Calculated properties

According to r²SCAN, CrSnS2 in R-3m has a nearest neighbours (Cr–S) of 2.38 Å and a nearest neighbours (Sn–S) of 2.74 Å.

At the r2SCAN+rVV10 shifted to the HSE06 gap level, monoclinic germanium phosphide shows a refractive index at 589 nm (nearly perpendicular to the bc plane) of 3.90, a refractive index at 589 nm (along b) of 3.89 and a refractive index at 589 nm (at 4° from c) of 4.04.